Computed values

Compound; Space group; Method; Result
Ir2HgO6; C2/m, #12; r²SCAN; "electron effective mass along the a axis 0.80 m₀; electron effective mass along the b axis 4.1 m₀; conduction-band effective mass normal to the (001) plane 5.0 m₀"
CuEuSeF; P4/nmm, #129; r²SCAN; "electron mass m* in the basal (ab) plane 0.23 m₀; electron effective mass along the c axis 0.38 m₀"
PdCuKSe5; P21/m, #11; r²SCAN; "electron effective mass along the b axis 1.2 m₀; me* (8° from [100]) 1.5 m₀; me* at 8° from the ab-plane normal 3.5 m₀"
Rb2VO3; Cmcm; r²SCAN+U; "electron effective mass along the c axis 0.93 m₀; electron effective mass along the b axis 2.7 m₀; electron effective mass along the a axis 7.0 m₀"
InAgF4; P21/c, #14; r²SCAN; "effective mass mn* for electrons 7° away from [10−1] 0.50 m₀; electron mass transverse to that direction 0.46 m₀"
ULi2I6; P-31c, #163; r²SCAN+rVV10; electron mass m* in the basal (ab) plane 19 m₀
Li2Ca2P6O18·8H2O; P-1, #2; r²SCAN; "effective mass mn* for electrons 12° away from [011] 0.53 m₀; effective mass mn* for electrons 20° away from [1−11] 0.55 m₀; effective mass mn* for electrons 13° away from [11−1] 0.58 m₀"
CrVP2O8; P1, #1; r²SCAN+U; "electron effective mass me* at 19° from c 8.7 m₀; effective mass mn* for electrons 12° away from [01−1] 22 m₀"
RbScC2O6; C2/c, #15; r²SCAN; "electron effective mass along the b axis 1.1 m₀; effective electron mass at 6° to the a* axis 1.2 m₀; electron effective mass me* at 6° from c 3.1 m₀"
VPbNaO4; P21/m, #11; r²SCAN+rVV10; "[101]-direction electron mass 1.5 m₀; effective mass mn* for electrons 7° away from [10−1] 2.9 m₀; electron effective mass along the b axis 3.5 m₀"
CdTlLiSe3; Cm, #8; r²SCAN+rVV10; "effective electron mass at 9° to the a* axis 0.17 m₀; electron mass transverse to that direction 0.15 m₀"
Sr2Cu(HSeO3)2(SeO3)2; P-1; r²SCAN; electron effective mass along the a axis 3.7 m₀
Cu3OF5; P-1, #2; r²SCAN; "electron effective mass along the a axis 2.6 m₀; me* at 12° from the ab-plane normal 21 m₀; effective mass of electrons (4° from the normal to the a–c plane) 47 m₀"
CdCa3ON2; P4/mmm, #123; r²SCAN; "electron mass m* in the basal (ab) plane 0.56 m₀; electron effective mass along the c axis 4.5 m₀"
Be2SrNa2F8; R-3m, #166; r²SCAN; "electron mass m* in the basal (ab) plane 0.54 m₀; electron effective mass along the c axis 0.65 m₀"
SnPbIBr3; Cmcm, #63; r²SCAN+rVV10; "electron effective mass along the c axis 0.14 m₀; electron effective mass along the a axis 3.6 m₀; electron effective mass along the b axis 48 m₀"
B2SO6; Ibam, #72; r²SCAN; "electron effective mass along the c axis 0.50 m₀; electron effective mass along the b axis 0.69 m₀; electron effective mass along the a axis 1.2 m₀"
CsRbTc2O8; R-3m; r²SCAN; "electron mass m* in the basal (ab) plane 6.9 m₀; electron effective mass along the c axis 4.5 m₀"
NaCaSb; P-62m; r²SCAN+rVV10; "electron mass m* in the basal (ab) plane 0.70 m₀; electron effective mass along the c axis 0.17 m₀"
Ta2PbLi2O7; I4/mmm, #139; r²SCAN; electron mass m* in the basal (ab) plane 0.32 m₀
BaSi2TeO8; C2/m, #12; r²SCAN; "electron effective mass along the b axis 0.60 m₀; effective mass mn* for electrons 12° away from [10−1] 1.2 m₀; effective mass mn* for electrons 11° away from [101] 1.7 m₀"
MnPbK2Br6; R-3, #148; r²SCAN+U+rVV10; "electron mass m* in the basal (ab) plane 1.1 m₀; electron effective mass along the c axis 1.1 m₀"
Sr2SmBiO6; P21/c; r²SCAN; "me* at 11° from the ab-plane normal 0.53 m₀; electron effective mass along the b axis 0.55 m₀; me* (11° from [100]) 0.67 m₀"
C30H26MnN4O4S2; P-1, #2; r²SCAN+rVV10; "me* at 19° from the ab-plane normal 9.1 m₀; me* at 21° from b 13 m₀; effective electron mass at 10° to the a* axis 22 m₀"
NpTlNa2S4; P2/m, #10; r²SCAN; "electron effective mass along the b axis 1.4 m₀; effective electron mass at 13° to the a* axis 11 m₀"
C5H12N2S; C2/c, #15; r²SCAN+rVV10; "effective mass mn* for electrons 19° away from [10−1] 2.2 m₀; effective mass mn* for electrons 19° away from [101] 3.2 m₀; electron effective mass along the b axis 10 m₀"
YSrNaCl6; P-31c, #163; r²SCAN+rVV10; "electron mass m* in the basal (ab) plane 1.7 m₀; electron effective mass along the c axis 4.4 m₀"
Rh2AlNa2O6; C2/m, #12; r²SCAN; electron effective mass along the b axis 35 m₀
SrAgF4; C2/m; r²SCAN; "me* at 21° from the ab-plane normal 9.3 m₀; electron effective mass along the b axis 31 m₀"
RhPtSbO6; P-31c, #163; r²SCAN; "electron mass m* in the basal (ab) plane 1.4 m₀; electron effective mass along the c axis 1.1 m₀"
ScNaF4; P31, #144; r²SCAN; "electron mass m* in the basal (ab) plane 18 m₀; electron effective mass along the c axis 7.2 m₀"
MoO5P; Cc, #9; r²SCAN+U; "me* (23° from [100]) 0.97 m₀; me* at 23° from the ab-plane normal 1.2 m₀"